{"formula": "InGaZnO4 (amorphous, quench rate = 270 K/ps)", "case": "O atom (bonded to 2 In and 1 Ga at 1.92 to 2.13 Å), defect-free, quenched sample 7", "xc": "r2SCAN", "remark": "such values missed their lab check; a learned potential made the glass", "¹⁷O quadrupolar coupling constant C_Q [MHz]": 5.67, "EFG asymmetry parameter η": 0.11}